Calculated properties

According to DFT-r2SCAN, substitutional iron on the rhodium site (FeRh) (14-fold site) in BiMg5Rh4 (P4/mmm, #123) (1 in 16) has a substitution energy of 0.98 eV.